DFT results

formula & space group & method & result & experiment \\
\hline
Ca7Ge & Fm-3m & DFT-PBE & theoretical density 2.01 g/cm3; energy above the lowest-energy combination of other phases 222 meV per atom; energy of cohesion 2.15 eV/atom; electronic DOS g(E$_{F}$) 1.17 per eV per atom & - \\
tellurium tetrafluoride & I4$_{1}$/amd, No. 141 & r²SCAN+rVV10 & theoretical density 5.16 g/cm3; energy above the lowest-energy combination of other phases 222 meV per atom; energy of cohesion 3.26 eV/atom & TeF4 (P212121): density = 4.21 g/cm³ \\
La$_{2}$Sc$_{3}$Ta$_{4}$N$_{11}$ & C2/m, No. 12 & DFT-PBE & theoretical density 8.72 g/cm3; energy above the lowest-energy combination of other phases 1 meV per atom; energy of cohesion 7.02 eV/atom; electronic DOS g(E$_{F}$) 0.14 per eV per atom & - \\
MnCrF$_{4}$ & C2/m, No. 12 & DFT-r2SCAN & theoretical density 3.91 g/cm3; energy above the lowest-energy combination of other phases 35 meV per atom; energy of cohesion 4.50 eV/atom & - \\
CsTl$_{4}$I$_{5}$ & I4/m, No. 87 & r²SCAN+rVV10 & theoretical density 5.88 g/cm3; energy above the lowest-energy combination of other phases 39 meV per atom; energy of cohesion 2.65 eV/atom & - \\
KHgSb & P6$_{3}$/mmc, No. 194 & DFT-r2SCAN & theoretical density 5.78 g/cm3; energy above the lowest-energy combination of other phases -56 meV per atom; energy of cohesion 1.75 eV/atom; electronic DOS g(E$_{F}$) 0.03 per eV per atom & - \\
ScCoSi & Pnma, No. 62 & DFT-r2SCAN & theoretical density 5.07 g/cm3; energy above the lowest-energy combination of other phases -57 meV per atom; energy of cohesion 5.26 eV/atom & - \\
MnBrCl & Pna2$_{1}$, No. 33 & r²SCAN+U & theoretical density 3.84 g/cm3; energy above the lowest-energy combination of other phases 45 meV per atom & - \\